Q: What does ωB97M-V/SMD//B3LYP-D4 give for H3PO4-mediated Al–N bond scission in the AlN model cluster Al(OH)2(H2O)-NHAl(OH)2(H2O) in water (3 additional explicit water molecules, 1 M etchant, pathway in which the metal first binds the incoming group) (remark: this method missed its lab check; the metal has fewer neighbors than in many solids, so may react far more easily than its film; the metal may hold too few waters; ωB97M-V's barriers on metals are below measured ones; forms with a further bridge, which can be much lower, were left out)?
A: The electronic part (gas phase) of the Gibbs activation barrier at 25 °C is -36.4 kJ mol⁻¹, the continuum solvation contribution to ΔG‡ at 25 °C is 109.3 kJ mol⁻¹, the ΔZPE term of the free-energy barrier ΔG‡ at 25 °C is -11.7 kJ mol⁻¹, the thermal correction to ΔH‡ at 25 °C (ZPE not included) is 1.3 kJ mol⁻¹ and the −TΔS contribution to ΔG‡ at 25 °C is -4.1 kJ mol⁻¹.

Task: estimate the rev-vdW-DF2 result for an ordered monolayer of the alkene C6H12 (Si-H* + R-CH=CH2 → Si-CH2CH2R*, R = butyl) on H-passivated Si(110) surface with one H per top-layer Si (remark: not checked against measurements; a small difference, which magnifies errors).
Answer: ΔE_rxn per additional molecule for a coverage change from 3.19 to 4.79 nm⁻² (exothermic if negative) -1.8 eV

Task: estimate the ωB97M-V//r2SCAN+rVV10 with a CCSD(T) cluster correction result for the etch step (*O)2Si(OH)2 + HF(g) → (*O)SiF(OH)2 + *OH (HF breaking the Si-O back bond) on amorphous SiO2 surface with 4.1 OH nm⁻² (one Si at the site coordinated before the step to O at 1.60, 1.63, 1.64 and 1.64 Å, 1.45 nm² simulation cell) (remark: r2SCAN+rVV10 missed its lab check on barriers; one patch of a glass that a learned potential made; one site of one small amorphous model; the surface is metastable, as it has a lower form).
Answer: E(TS) − E(adsorbed state) 1.26 eV and barrier height for the reverse reaction 1.08 eV

Task: estimate the PBEsol on HSE06 geometries result for a molybdenum interstitial (Mo(i)) in wurtzite gallium(III) nitride [P63mc] (charge +3, spin 3/2, about Cs symmetry, nucleus: Ga with 4 N at 1.91 to 2.02 Å, 2.81 Å from the atom with the most spin).
Answer: Voronoi spin population of the atom 0.013 electrons

Task: estimate the DFT-r2SCAN result for an isolated 0.66 nm thick (112) slab of niobium phosphide [I41md] (6 atomic layers thick, different top and bottom surfaces, ordered adsorption of H (3.4 atoms/nm²) on the Nb-terminated top only, conduction along [11-1] at 300 K) (remark: not checked against measurements; very sensitive to the Fermi level).
Answer: Sharvin conductance per unit width with EF shifted by -0.2 eV 1.89 G₀/nm, Sharvin conductance per unit width with EF shifted by -0.1 eV 2.21 G₀/nm, Sharvin conductance per unit width with EF shifted by +0.1 eV 2.49 G₀/nm and Sharvin conductance per unit width with EF shifted by +0.2 eV 2.44 G₀/nm

Q: What does r2SCAN ΔSCF on HSE06 geometries give for a Si atom (bonded to 4 O at 1.56 to 1.87 Å; 1.6 Å from the defect's centre; 4.6 Å into the amorphous SiO2 from the interface) at an O vacancy (charge +2; 5.7 Å into the amorphous SiO2 from the interface) in a stack of (100)-oriented orthorhombic Hf0.5Zr0.5O2 on amorphous SiO2 (remark: atoms' shifts narrowly missed their lab check; one small model of the interface; the alloy is an ordered stand-in; includes a wider rearrangement of the stack; the frozen core made Si's shifts 12% too large in test molecules)?
A: The ΔBE(Si 2p) vs. the interior mean of defect-free amorphous SiO2 is 1.66 eV.

Q: What does r2SCAN on HSE06 geometries give for a technetium-on-indium substitution (Tc(In)) in cubic indium sesquioxide (charge +3, spin 1/2, on the In site with 6 O at a mean 2.19 Å, about C2 symmetry, nucleus: O with 4 In at 2.12 to 2.24 Å, 4.2 Å from the atom with the most spin, mean of 2 alike)?
A: The ¹⁷O nuclear quadrupole coupling e²Qq/h is -1.14 MHz and the Voronoi spin population of the atom is 0.008 electrons.

Q: What does r2SCAN with semicore states give for an O atom (bonded to 1 In and 2 Ga at 1.85 to 2.15 Å) in amorphous In-Ga mixed oxide with a molar In-to-Ga ratio of 2:1 (defect-free quenched configuration #3) (remark: such values missed their lab check; a learned potential made the glass)?
A: The ¹⁷O quadrupolar coupling constant C_Q is 3.07 MHz.

Q: What does r2SCAN+rVV10//rev-vdW-DF2 give for the formation of Hhfac* and HCOO* from hfac* and HCOOH* on Ir(100) (Hhfac: hexafluoroacetylacetone (enol), hfac: hexafluoroacetylacetonate) (remark: the same calculation in rev-vdW-DF2 missed its lab check)?
A: The transition-state energy relative to the separately adsorbed reactants is 0.14 eV.

Task: estimate the r2SCAN+rVV10 result for the band of the antisymmetric Hf-N stretch of N bonded to two C and Hf (mixed with the rock of CH3 bonded to C; one mode per cell) at the reacting site after the step Si-H* + Hf(NEtMe)4 → Si-Hf(NEtMe)3* + HNEtMe on hydrogen-covered (100) face of Si0.5Ge0.5 (2×1 phase, one H bound to each dimer atom) (supercell cross-section 1.2 nm²) (remark: not checked against measurements; one random arrangement of the alloy; the product may have lower forms).
Answer: surface-normal component of the infrared intensity per cell 0.1 km/mol

Task: estimate the HSE06 ΔSCF result for an O atom (bonded to 3 Al at 1.81 to 1.97 Å; 1.6 Å from the defect's centre; 3.4 Å into the amorphous Al2O3 from the interface at the N face (000-1) of GaN) at interstitial H (charge +1; 2.1 Å into the amorphous Al2O3 from the interface at the N face (000-1) of GaN) in a stack of Al2O3 on (0001)-oriented GaN (remark: atoms' shifts narrowly missed their lab check; one small model of the interface; the glass has partly ordered; includes a wider rearrangement of the stack).
Answer: defect-induced shift in the O 1s binding energy of the same atom 1.11 eV

Task: estimate the RPBE//rev-vdW-DF2 result for the reaction SiHCl3* → SiCl3* + H* on Si-terminated CoSi2(111) precovered with 4.0 (Cp) per nm² (1.49 nm² cell) (remark: the layer has a lower arrangement that the search missed; the barrier may be too low, as DFT didn't follow the whole path).
Answer: Ea,app (from the gas-phase reactant) 2.43 eV

Task: estimate the RPBE on r2SCAN+rVV10 geometries result for a shorted capacitor of polar (Pca21) Hf0.5Zr0.5O2 (001) between Mo(110) electrodes (8 cation planes thick, ordered alloy, bcc Mo strained to fit the film, abrupt single-domain model, polarization counted from cubic fluorite, with Ti in place of all the outermost cations at its top interface) (remark: not checked against measurements; such voltages were far off in lab checks, mostly with the wrong sign).
Answer: built-in potential at zero displacement field (top minus bottom electron barrier) 0.06 V

Task: estimate the ωB97X-D3(BJ) result for the gas-phase protolysis GeH2(NH2)2 + NH3 → GeH(NH2)3 + H2.
Answer: reaction entropy change ΔS at 298 K and a pressure of 1 bar -30.2 J/(mol K) and zero-point energy difference (products minus reactants) -15.4 kJ mol⁻¹

Task: estimate the DFT-r2SCAN result for an O atom (bonded to 2 In, 1 Ga and 1 Zn; 3.06 Å from the defect) at an O vacancy holding one H (charge -1; as H on metal; the missing O was bonded to 2 In and 2 Zn; nearest metals Zn at 1.7 Å, In at 2.2 Å, Zn at 2.3 Å, In at 2.6 Å and Zn at 3.7 Å) in amorphous In-Ga-Zn oxide (In:Ga:Zn = 3:1:1) (remark: not checked against measurements; a learned potential made the glass; it may ionize in a larger cell; metals trap two of the electrons, and in HSE06 such forms are almost never as stable as charge +1; without the cell's charged background, about 0.2 eV higher per unit of positive charge; with the core hole its sign may differ).
Answer: initial-state O 1s core-level binding energy shift relative to the O average in the defect-free film 0.28 eV and O 1s binding energy shift without final-state effects, relative to the same atom in the absence of the defect -0.20 eV

Q: What does B3LYP-D4/C-PCM give for the aqueous reaction in which water splits the Si-O bond of the Al-silicate cluster SiF3-OAl(OH)2(H2O) (pure water, 3 explicit water molecules added, via the associative pathway) (remark: this method missed its lab check; the metal has fewer neighbors than in many solids, so may react far more easily than its film; the metal may hold too few waters; forms with a further bridge, which can be much lower, were left out)?
A: The G(top) − G(bottom) at 25 °C for the two points that set the ωB97M-V barrier is 47.8 kJ mol⁻¹.

Q: What does LAK on r2SCAN geometries give for an O atom (bonded to 4 In at 2.15 to 2.33 Å) in amorphous In-Zn oxide (In:Zn = 5:1) (defect-free, quenched sample 7) (remark: such values missed their lab check; a learned potential made the glass)?
A: The ¹⁷O quadrupolar coupling constant C_Q is -1.87 MHz.

Q: What does RPBE on rescaled rev-vdW-DF2 geometries give for Si_Ni in NiAl(100) (Al-terminated, site depth 4.3 Å) (remark: the same calculation in rev-vdW-DF2 missed its lab check on pure metals; the clean slab may be magnetic)?
A: The substitution energy of Si for Ni relative to solid Si and ferromagnetic bulk Ni is 2.12 eV.

Q: What does PBEsol ΔSCF on r2SCAN geometries give for a carbon–silicon defect pair (C(As)–Si(Ga)) in zinc-blende gallium(III) arsenide (charge 0, atom: Ga with 1 C at 2.10 Å and 3 As at 2.50 to 2.53 Å, 2.1 Å from the defect) (remark: such values missed their lab check, which had only other elements; one k-point can split like atoms by about 0.3 eV)?
A: The Ga 2p BE shift vs. pristine crystal is 0.02 eV.

Q: What does DFT-r2SCAN give for an O atom (bonded to 1 In and 1 Ga; 3.58 Å from the defect) at an O vacancy with one H 2.9 Å away (charge -1; as H on metal; the missing O was bonded to 4 Ga; the metals nearest to the vacant site are Ga at 1.4 Å, Ga at 1.5 Å, Ga at 2.4 Å, Ga at 3.5 Å and Ga at 3.8 Å) in amorphous In-Ga mixed oxide with a molar In-to-Ga ratio of 1:5 (remark: not checked against measurements; a learned potential made the glass; metals trap two of the electrons, and in HSE06 such forms are almost never as stable as charge +1; without the cell's charged background, about 0.2 eV higher per unit of positive charge; with the core hole its sign may differ)?
A: The initial-state O 1s core-level binding energy shift relative to the O average in the defect-free film is -0.69 eV and the O 1s binding energy shift without final-state effects, relative to the same atom in the absence of the defect is -0.25 eV.

Task: estimate the ωB97M-V/C-PCM//B3LYP-D4 result for the aqueous cleavage of the Si-Si bond of Si(OH)3-SiH(SiH3)2 (a cluster model of silicon) by F⁻ (3 further explicit waters, etchant at 1 mol/L, associative path) (remark: this method missed its lab check).
Answer: Gibbs energy of activation at 25 °C taken as the largest increase from the reactants or any preceding minimum 35.0 kJ mol⁻¹ and log10 of the per-bond transition state theory rate in s⁻¹ at 25 °C in 1 M etchant 6.7

Task: estimate the r2SCAN ΔSCF on r2SCAN+rVV10 geometries result for a surface Zr atom (bonded to 6 O, and to O of the adsorbate; 1.3 Å below the adsorbate-free surface's top heavy atom) beside intact adsorbed SiMe3(OEt) on hydroxylated (-111) face of monoclinic-phase ZrO2 bearing 4.5 bridging OH groups per square nanometer (0.75 nm⁻² coverage) (remark: its lab check passed, but had no case like this; its calibration, in a metal, may not carry over; a bond of the surface opens; less sure for a transition metal in a compound).
Answer: Zr 3d5/2 BE (vs. E_vac of the adsorbate-free surface, one-point calibration to experiment) 186.52 eV

Q: What does rev-vdW-DF2 give for SiHI2 adsorbed on Ru/Si-terminated CsCl-type RuSi(110) precovered with 12.3 O per nm² (cell cross-section 0.97 nm^2) (remark: this method missed its lab check on clean surfaces; the surface itself rearranges; the layer rearranges into a lower form than its reference; the search may have missed a lower arrangement of the layer; may include a further rebuilding of the surface)?
A: The energy of formation from HI(g), SiH4(g) and H2(g) is -1.78 eV and the adsorption energy difference from the bare surface (positive if weaker) is 1.72 eV.

Task: estimate the DFT-r2SCAN result for a tungsten-on-zinc substitution (W(Zn)) in Zn4SeS3 [P-43m] (ordered alloy) (remark: this charge state isn't settled).
Answer: Bader charge on W for defect charge state q = +1 1.36 e and Bader charge on W for defect charge state q = -1 1.02 e

Q: What does r2SCAN+rVV10 give for the ZrN/Al0.75Y0.25N/ZrN stack in short circuit ((0001)-oriented wurtzite film, N-terminated (111) electrodes) (film thickness 8 cation layers, ordered zigzag chains of the minor cation, B1-ZrN constrained to the film's in-plane lattice, one domain) (remark: not checked against measurements)?
A: The average out-of-plane polar cation–anion displacement in the bulk is 0.57 Å.

Task: estimate the DFT-r2SCAN result for an O atom (bonded to 2 Ga and 2 Zn; 3.08 Å from the defect) at an O vacancy (charge +2; the missing O was bonded to 2 In and 1 Zn; nearest metals In at 2.2 Å, In at 2.3 Å, Zn at 2.5 Å, Zn at 2.9 Å and Ga at 3.5 Å) in non-crystalline In–Ga–Zn oxide with [In]:[Ga]:[Zn] = 2:1:2 (remark: not checked against measurements; a learned potential made the glass; without the cell's charged background, about 0.2 eV higher per unit of positive charge; with the core hole its sign may differ).
Answer: initial-state O 1s core-level binding energy shift relative to the O average in the defect-free film 0.78 eV and O 1s binding energy shift without final-state effects, relative to the same atom in the absence of the defect 0.31 eV

Task: estimate the DFT-HSE06 result for a missing Ge atom close to the Al2O3/Ge(001) heterointerface (4.7 Å from interface 1 into the Ge, upper (001) Ge face in contact with Al2O3, 4×Ge bonds at the site, EF at Ge valence-band top, chemical potential from Ge) (remark: one site in one model; includes a wider rearrangement of the stack; not converged with the cell's size; not checked against measurements).
Answer: formation energy of the defect with charge q = -4 4.26 eV

Q: What does B3LYP-D4/C-PCM with no outer waters give for [Fe(C6H5O7)(OH)(H2O)2]2- in aqueous media (octahedral, quintet, ligand bound by 1 alcohol OH and 2 carboxyl O, protonated at coordinated alcohol O; ligand, in any protonation state: citrate)?
A: The distance from the most positive H to its bonded O atom is 0.970 Å, the E_ZPE is 463.0 kJ mol⁻¹ and the Fe coordination number is 6.

Q: What does a mean-field microkinetic model on r2SCAN+rVV10//rev-vdW-DF2 (worse than guessing on published processes) give for thermal ALD Rh on Rh(100), pulse sequence [RhCl(CO)2]2 → B2H6 (doses: 10 Pa for 2 s then 100 Pa for 10 s, with 5 s purges) (remark: this model missed its lab check; the model has no sink for the precursor's carbon, so any that stays limits growth; saturation is unsure, as dense layers rebuild the surface; unlimited, CVD-like growth from an endless supply of gas)?
A: The net Rh atom uptake per ALD cycle at 200 °C is 67 atoms/nm², the net Rh atom uptake per ALD cycle at 300 °C is 74 atoms/nm² and the net Rh atom uptake per ALD cycle at 400 °C is 190 atoms/nm².

Q: What does r2SCAN on r2SCAN+rVV10 geometries give for the reaction Si-CH3 + HBr → Si-Br + CH4 of one molecule with one Si-CH3 bond in amorphous SiC:H with a hydrogen content of 42 at.% (simulation cell Si40C44H60) (average of 3 typical bonds) (remark: the same calculation in r2SCAN+rVV10 missed its lab check on reaction energies; the glass is a bond-switching model)?
A: The reaction energy (relative to the gas-phase molecule and pristine glass, by-product in the gas phase, negative if exothermic) is -1.19 eV.

Q: What does r2SCAN ΔSCF on r2SCAN+rVV10 geometries give for an O atom (in C5CrO5; bonded to C; O-C 1.14 Å; one of 2 alike) of the adsorbed product of the step Cr(CO)6 → Cr(CO)5* + CO on HfO2(-111) (monoclinic, hydroxylated, 2.3 terminal OH nm⁻² + 2.3 bridging OH nm⁻²) (0.76 nm⁻² coverage) (remark: its lab check passed, but had no case like this; the product may have lower forms; less sure, as electrons probably drifted into a level that the hole pulls down)?
A: The O 1s BE (vs. E_vac of the adsorbate-free surface, one-point calibration to experiment) is 538.86 eV, the O 1s chemical shift referenced to the substrate's own O 1s line is 3.65 eV and the final-state contribution to the O 1s core-level shift relative to the substrate peak is 0.82 eV.

Task: estimate the r2SCAN ΔSCF on r2SCAN+rVV10 geometries result for an N atom (bonded to 3 Si, and to Ta of the surface) of intact adsorbed trisilylamine on bare cubic TaN(100), distorted (coverage 0.65 per nm²) (remark: not checked against measurements; the thin slab distorts; the surface is metastable, as it has a lower form; the slab is probably too thin, so it may be 0.4 eV off; at best metastable, as a reacted form is lower; a bond of the surface opens).
Answer: shift in N 1s core ionisation energy (binding energy plus adsorbate-free surface work function) relative to nitrogen attached to 3 Si in SiH3(NSi2H6) gas -2.07 eV, initial-state N 1s binding energy shift (vs. N bound to 3 Si in gaseous SiH3(NSi2H6), work function of the adsorbate-free surface added) 0.42 eV and final-state (FS) term of the N 1s CLS (ref. N bound to 3 Si in SiH3(NSi2H6) gas, adsorbate-free surface WF added) -2.49 eV